According to SevenNet-l3i5 (machine-learned potential), Ag₂BiIn₃ (#42) has a bulk modulus K of 46 GPa.

At the PET-OMat-S (machine-learned potential) level, AgCoCu₄ (#99) shows a bulk modulus K of 136 GPa.